When interstitial C next to interstitial O in diamond cubic Si in Fd-3m (charge +1, spin 1/2, about Cs symmetry, nucleus: Si with 1 C at 1.81 Å and 3 Si at 2.34 to 2.39 Å, 1.81 Å from the atom with the most spin) is calculated with PBEsol on HSE06 geometries (remark: sensitive to the k-mesh; rough, as it's sensitive to the k-mesh; the isotropic part lacks core polarization), the isotropic ²⁹Si hyperfine parameter A_iso is 8.63 MHz and the anisotropic ²⁹Si hyperfine constant b (A∥ = a + 2b) is -2.44 MHz.
We ran ωB97M-V/SMD//B3LYP-D4 on the aqueous cleavage of the Si-O bond of SiF-O at a corner of the cage Si4O6, whose other corners bear H (a cluster model of SiO2) by water (3 further explicit waters, in pure water, associative path) (remark: this method missed its lab check) and found that its electronic energy change on forming the reactant complex from the isolated reactants is -24.0 kJ/mol, its electronic energy of the Si–O bond-forming first transition state with respect to the separated reactants is -18.7 kJ/mol, its electronic energy ΔE of the first intermediate (an adduct) with the separated reactants as zero is -36.9 kJ/mol, its ΔE(TS2, H transfer) relative to separated reactants is -22.3 kJ/mol, its electronic energy of the addition intermediate Int2 relative to the separated-reactant asymptote is -38.2 kJ/mol and its TS3 electronic energy referenced to the free reactants (Si-O bond-breaking and H-transfer step) is -24.4 kJ/mol.